{"formula": "free-standing rutile (P42/mnm) TiO₂(100) slab with 6 cation layers", "case": "2×2 cell, with 1 × (O replaced by 2 F) on each face per 54 Å² cell", "xc": "r2SCAN+rVV10", "remark": "not checked against measurements", "specific surface energy (mean of both faces, relative to the crystal and free HF and H2O at 0 K) [J/m²]": 0.67, "oxygen-to-fluorine substitution energy of the bare film per O replaced by 2 F (reactant HF, byproduct H₂O, negative if favorable) [eV]": -1.674, "abs(E_vac(top face) − E_vac(bottom face)) [eV]": 0.03, "ionisation potential shift relative to the clean slab (measured from the bulk valence band maximum, averaged over the two faces) [eV]": 0.18}
{"formula": "a free-standing (110) film of 8 cation layers cut from polar orthorhombic (Pca21) HfO2", "case": "polar axis c, with 1 × (3 O replaced by 2 N) on each face per 36 Å² cell", "xc": "one-shot HSE06 on r2SCAN+rVV10 orbitals and geometries", "remark": "not checked against measurements", "specific surface energy (mean of both faces, relative to the crystal and free NH3 and H2O at 0 K) [J/m²]": 3.49, "relative energy ΔE with the bulk m-phase (P21/c) and isolated NH₃ and H₂O at 0 K as reference states [meV per cation]": 1065.1, "E_rel of the parent crystal (reference: bulk monoclinic P21/c) [meV per cation]": 71.9, "net energy cost per swap of 3 O in the bare film for 2 N, supplied by NH₃ with loss of H₂O (negative if downhill) [eV]": 4.138, "ionisation potential shift relative to the clean slab (measured from the bulk valence band maximum, averaged over the two faces) [eV]": -0.12}
{"formula": "freestanding AlN thin film with (101̄0) orientation and 6 cation layers derived from the wurtzite structure (P63mc)", "case": "bare", "xc": "LDA on r2SCAN+rVV10 geometries", "remark": "not checked against measurements", "specific surface energy (mean of both faces) [J/m²]": 2.46, "energy relative to bulk wurtzite (P63mc) [meV per cation]": 395.1, "abs(E_vac(top face) − E_vac(bottom face)) [eV]": 0.00}
{"formula": "a free-standing (110) film of 3 cation layers cut from rutile (P42/mnm) SnO2", "case": "bare", "xc": "LDA on r2SCAN+rVV10 geometries", "remark": "not checked against measurements", "specific surface energy (mean of both faces) [J/m²]": 1.41, "ΔE vs. bulk rutile (P42/mnm) [meV per cation]": 630.1, "abs(E_vac(top face) − E_vac(bottom face)) [eV]": 0.00}
{"formula": "RhSi", "sg": "Pnma", "case": "(100) surface, outer planes as cut: Si/Si/Rh/Rh at depths of 0.0/0.7/1.7/1.8 Å, axes: 5.6 × 3.1 × 6.4 Å", "xc": "r2SCAN+rVV10//rev-vdW-DF2", "remark": "not checked against measurements", "specific surface energy (at mid-range chemical potentials) [J/m²]": 2.78}
{"formula": "isolated slab with 3 metal-atom layers built from bulk P21/c ZrO₂ in the (1̄11) orientation", "case": "bare", "xc": "LDA on r2SCAN+rVV10 geometries", "remark": "not checked against measurements", "specific surface energy (mean of both faces) [J/m²]": 1.29, "total energy relative to the bulk m-phase (P21/c) [meV per cation]": 597.9, "abs(E_vac(top face) − E_vac(bottom face)) [eV]": 0.00}
{"formula": "isolated slab with 5 metal-atom layers built from bulk P21/c Hf₀.₅Zr₀.₅O₂ in the (111) orientation", "case": "Hf and Zr in alternate planes, with 2 H2O taken up on each face per 49 Å² cell", "xc": "r2SCAN+rVV10", "remark": "this method missed its lab check", "specific surface energy (mean of both faces, relative to the crystal and free H2O at 0 K) [J/m²]": 0.49, "adsorption energy per H₂O relative to the bare film (negative if favorable) [eV]": -1.758}
{"formula": "platinum silicide", "sg": "Pnma", "case": "(100) facet, outer planes as cut: Si/Si/Pt/Pt at depths of 0.0/0.8/1.8/1.9 Å, axes: 5.7 × 3.6 × 6.0 Å", "xc": "optB88-vdW//rev-vdW-DF2", "remark": "not checked against measurements", "specific surface energy (at mid-range chemical potentials) [J/m²]": 1.61}